DFT results

Within DFT-PBEsol, a neutral missing Br atom (V_{Br}) in a sheet of YFBr₂ (36-atom cell) is found to have an ionization potential of 3.76 eV.

A (101̄0) slab of trigonal Ag₃Pd₂Mg₄ in P3̄m1, #164 (15.6 Å film) was studied in DFT-HSE06, where its density of states within about 0.2 eV of the Fermi level equals 0.322 states/eV per atom.

A (101̄0) slab of hexagonal IrZrP in P6̄2m, #189 (5.5 Å film) was studied in DFT-PBEsol, where its density of states within about 0.2 eV of the Fermi level equals 0.789 states/eV per atom.

orthorhombic NiTiGeSi in Pmn2₁, #31 was studied in SevenNet-0 (machine-learned potential) (remark: without LO-TO splitting), where its top optical phonon equals 329 cm⁻¹.

Within DFT-r2SCAN, the (101) surface of FeBi2 in I4/mcm (6.5 Å film) is found to have a net moment of 0.96 μB per atom.

A neutral K vacancy (site 3 of 3) in RbK3Ag2Sb2 in Pm (32-atom cell, from the pure elements) was studied in vdW-DF (remark: doubtful: it includes the strain energy of another functional's geometry), where its defect formation energy equals 1.81 eV.

monoclinic Al₃Ir₂La₂ in C2/m, #12 was studied in DFT-r2SCAN, where its mean distance from Al to its 6 nearest neighbours equals 2.677 Å.

Zn-site Ag (Ag_{Zn}) in tetragonal Al₃ZnRu₂ in P4/mmm, #123 (1 in 4) was studied in DFT-r2SCAN, where its substitution energy equals 0.29 eV.